cubic In3AlN4 (Pm-3m, #221); WC (remark: doubtful: it includes the strain energy of another functional's geometry); mixing enthalpy with respect to Fm-3m AlN and Fm-3m InN 184.0 meV/atom